Compound & System & Functional & Remark & Result \\
\hline
Si dangling bond (backed by two Si and one O) with Al in place of the Si near the interface of HfO2/SiO2 on Si(001) & 0.5 Å into the Si from interface 4, the lower (001) face of Si against SiO2 & HSE06 & one site in one model; one charge is only metastable; this method missed its lab check & Fermi energy relative to the Si VBM at which charge states 0 and -1 are equally stable 1.61 eV \\
O dangling bond (backed by one Si) with added F near the interface of SiO2 on Si(001) (model 2) & 3.8 Å into the amorphous SiO2 from interface 2 & TASK & one site in one model; one charge is only metastable; a lower structure may be missing; the passivant doesn't stay bonded at the defect; the defect moves or rebonds away from this site; its depth differs with its charge; the same calculation in HSE06 missed its lab check & Fermi energy relative to the Si VBM at which charge states -1 and -2 are equally stable 1.49 eV \\
In on Si's site near the interface of Si3N4 on Si(001) & 3.9 Å into the Si from interface 1 & TASK & one site in one model; a metastable level in HSE06; the same calculation in HSE06 missed its lab check & Fermi energy relative to the Si VBM at which charge states 0 and -1 are equally stable 0.05 eV \\
Si vacancy containing added H near the interface of HfO₂ with the (001) face of Si & 3.1 Å into the Si from interface 1, the upper (001) face of Si against HfO2 & HSE06 & one site in one model; one charge is only metastable; this method missed its lab check & Fermi energy relative to the Si VBM at which charge states -1 and -2 are equally stable 1.42 eV \\
interstitial O near the Si₂N₂O/Si(001) interface & 4.4 Å into the amorphous Si2N2O from interface 1, bonded to 2 Si at charge 0, bonded to 3 Si at charge -2 & HSE06 & one site in one model; a metastable level; not converged with the cell's size; this method missed its lab check & Fermi energy relative to the Si VBM at which charge states -1 and -2 are equally stable 0.35 eV; trap level depth Ec − Et for the -1/-2 transition, relative to Ec of silicon 0.78 eV; trap energy ET − EV for the -1/-2 transition, with respect to the a-Si₂N₂O valence band 2.00 eV; (-1/-2) charge transition level below the CBM of amorphous Si₂N₂O 3.01 eV \\